Q: What does PBEsol give for Pb2SnGeCl8 in Pm (remark: doubtful: it includes the strain energy of another functional's geometry)?
A: The energy of mixing from PbSnCl4 and PbGeCl4 in the Pmn21 structure is 6.535 meV/atom.